Computed values

PBEsol ΔSCF on r2SCAN+rVV10 geometries run on ZrO₂(1̄11) (monoclinic, clean surface), I atom (bonded to Hf, and to Zr of the surface; I-Hf 2.93 Å, I-surface Zr 3.20 Å) of intact adsorbed HfI4, adsorbed at an areal density of 0.75/nm² (remark: not checked against measurements) finished: I 3d5/2 XPS chemical shift referenced to the I atom bonded to Hf in the free HfI₄ molecule = -2.24 eV
r2SCAN+rVV10 run on free-standing (011) slab of polar orthorhombic (Pca21) HfO₂ with 8 cation layers, c as the polar axis, unpassivated (remark: not checked against measurements) finished: parent bulk phase energy with the monoclinic (P21/c) bulk set to zero = 44.8 meV per cation
r²SCAN run on alpha-quartz germanium dioxide (space group P3₁21), hydrogen-yttrium pair (Hᵢ–Y_{Ge}), ground-state structure at each charge state q (remark: not checked against measurements) finished: minimum principal component of the elastic dipole tensor for q = 0 (positive = expansive) = 0.2 eV, median of the three elastic dipole tensor eigenvalues for the defect with charge 0 (positive when the crystal tends to expand) = 3.4 eV, highest principal component of the elastic dipole tensor, P_max (charge state 0, positive for expansion of the host) = 10.9 eV
RPBE on rescaled r2SCAN geometries run on Pd (space group Fm-3m), interstitial I, another low site, I next to 7 Pd, 1.79 Å from the nearest ideal Pd site (remark: not checked against measurements; run without spin, though r2SCAN would give the crystal moments; the small cell strains the interstitial, raising its energy) finished: ΔE vs. r2SCAN ground-state site (I coordinated by 10 Pd, off-site host Pd), excl. ZPE = 0.08 eV
HSE06 on r2SCAN geometries run on a-InGaZnO (In:Ga:Zn = 2:1:2), O atom (bonded to 1 Ga and 2 Zn; to 1 In, 1 Ga and 2 Zn without the defect; 2.59 Å from the defect) at interstitial H (charge -1; as a hydroxyl; nearest metals In at 2.6 Å, In at 2.6 Å, Zn at 2.8 Å, In at 2.9 Å and Zn at 3.1 Å) (remark: such values missed their lab check; a learned potential made the glass; it may ionize in a larger cell; metals trap two of the electrons, and in HSE06 such forms are almost never as stable as charge +1) finished: ¹⁷O quadrupolar coupling constant C_Q = -3.34 MHz
ωB97X-D3(BJ) run on intermediate in the gas-phase ligand metathesis Ti(CH₃)Cl₃ + Al(C₂H₅)₃ → Ti(C₂H₅)Cl₃ + Al(C₂H₅)₂(CH₃), S = 0, new bonds formed and old bonds not yet broken finished: Al–C separation for the bond created by the reaction = 2.02 Å, aluminum-carbon bond order from Mayer analysis for the bond that the reaction forms = 0.73
ωB97M-V//ωB97X-D3(BJ) run on gas-phase dissociative ionization e⁻ + Mn(EtCp)(OH) → Mn(OH) + EtCp⁺ + 2 e⁻ (remark: not checked against measurements; a ground state's spin is unsure) finished: thermodynamic threshold (T = 0 K) = 11.20 eV
HSE06-D3(BJ) on r2SCAN+rVV10 geometries run on one B atom on free-standing monolayer h-BN with a 21.8° tilt boundary of pentagons and heptagons, with B-B bonds, the two faces of the relaxed defect are inequivalent, one labelled upper (remark: r2SCAN+rVV10 missed the one such barrier measured; bonds of the sheet break open; the top is no saddle, but the path's highest minimum; changing places with one of the sheet's atoms may be far easier; partly strain, at r2SCAN+rVV10's lattice constant) finished: transition-state energy for permeation relative to the free atom = -2.11 eV, TS energy for passing through the layer relative to the pristine-layer adatom = -1.51 eV
LAK on r2SCAN geometries run on amorphous Ga-Zn-O with Ga:Zn = 2:1, O atom (bonded to 2 Ga and 1 Zn; 3.14 Å from the defect) at an O vacancy holding one H (charge -1; as H on metal; the missing O was bonded to 2 Ga and 1 Zn; nearest metals Ga at 1.7 Å, Zn at 2.0 Å, Ga at 2.5 Å, Zn at 3.0 Å and Ga at 3.1 Å) (remark: such values missed their lab check; a learned potential made the glass; metals trap two of the electrons) finished: ¹⁷O quadrupolar coupling constant C_Q = 5.01 MHz
HSE06 run on HfZrO4 (space group Pc), Y on Zr's site next to interstitial H, polar orthorhombic phase, Hf and Zr in alternate (001) planes, charge -1, spin 1/2, about C1 symmetry, nucleus: Zr with 7 O at 2.04 to 2.31 Å, 3.55 Å from the atom with the most spin (remark: not checked against measurements; this charge is never the stable one) finished: ⁹¹Zr quadrupole coupling constant C_Q = 21.5 MHz, asymmetry parameter η = 0.70
LAK with a full core hole on r2SCAN geometries run on amorphous Ga-Zn-O with Ga:Zn = 1:5, O atom (neighbours Ga at 1.85 Å (which has 4 O), Zn at 1.91 Å (4 O), Zn at 1.98 Å (4 O), Zn at 2.40 Å (4 O)), quenched structure 5, no defects, broadening of 1 eV, energy axis shifted so the ZnO peak matches experiment (remark: not checked against measurements; a learned potential made the glass) finished: oxygen K-edge photoabsorption cross section at peak 1 of 4 = 1.16 Mb, peak absorption cross section at the oxygen K edge (2nd peak out of 4) = 0.73 Mb, O K-edge NEXAFS cross section at the 3rd of 4 maxima = 0.52 Mb, O K-edge XAS intensity at the top of peak 4 of 4 (as a cross section) = 0.41 Mb
HSE06-D3(BJ) on r2SCAN+rVV10 geometries run on parallel bilayer of GaSe-type AlSe on SnS2 sliding from AbC AbbA to AbC BccB stacking, registry given bottom first, anions in caps, strained to a shared lattice constant a (remark: not checked against measurements) finished: change in the electrostatic potential step (top vacuum minus bottom vacuum) = -3.8 mV, magnitude of ΔP_2D/2 on switching (out-of-plane dipole per unit area) = 0.017 pC/m